According to r²SCAN, TaScSr2O6 (space group I4/m, tetragonal) has a lowest optical-branch frequency at the BZ center (negative for an imaginary mode) of -46.58 cm^-1, an average high-frequency dielectric constant of 4.297, a long-wavelength refractive index n_∞ averaged over polarisation directions of 2.073 and a n_e − n_o of 0.019.
At the PBEsol level, Sn2Ge3S2Te3 (space group Cm) shows a unit cell dimension a of 7.321 Å, a cell length b of 4.130 Å, a c-axis lattice parameter of 16.87 Å, a volumetric mass density of 5.928 g/cc, a mean distance to the closest neighbouring atom of 2.707 Å and a lattice angle β of the conventional cell of 97.62 °.